Calculated properties

clean Si-Co-Si trilayer-terminated CoSi<sub>2</sub>(111), O atom (bonded to C; one of 7 alike) of intact adsorbed Co2(CO)8, surface concentration Γ = 0.91 nm⁻² by r²SCAN+rVV10 (remark: at best metastable, as a reacted form is lower) -> bond length O-C 1.14 Å, height above the adsorbate-free surface's top heavy atom 5.7 Å
ZnO(10-10) (wurtzite, clean surface), O atom (in C2H3O2; bonded to C, and to Zn of the surface; one of 2 alike) of reacted acetic acid (split into C2H3O2 (on Zn) and H (on O)), surface concentration Γ = 0.75 nm⁻² by r²SCAN+rVV10 (remark: other products may be lower) -> bond length O-C 1.26 Å, bond length O-Zn (to the surface) 1.96 Å, height above the adsorbate-free surface's top heavy atom 1.8 Å